CaCdAsI in Pmm2, No. 25, uniaxial [001] strain of +1% by PBE+D4 -> calculated smallest direct gap 1.412 eV
14H-SiC in P3m1, -1.5% biaxial strain in the (10-10) plane by GLLB-SC -> calculated smallest direct gap 4.071 eV [measured: unstrained SiC (cubic, F-43m): smallest direct gap = 6.0 eV (300 K)]
In2Ga2SSe3, sheet by HSE06@PBE -> calculated smallest direct gap 2.502 eV
MgPbO2 in P4/nmm, +1.6% uniaxial strain along [001] by HSE06@PBE -> calculated smallest direct gap 2.861 eV
GaTe (gallium telluride), 2D sheet, uniaxial strain of +1.5% in the sheet plane, transverse to the shortest primitive vector by r2SCAN meta-GGA -> calculated smallest direct gap 2.137 eV
anatase-type tin dioxide by PBE0@PBE -> calculated smallest direct gap 4.034 eV [measured: SnO2 (P42/mnm): band gap = 3.5 eV (approximate)]
Na2SiO3 in Cmc21 by DFT (PBE) -> calculated smallest direct gap 4.320 eV
alpha-bismuth triborate, uniaxial ε_[001] = -2.4%, ε$_⊥$ = 0 by DFT (PBEsol) -> calculated smallest direct gap 4.293 eV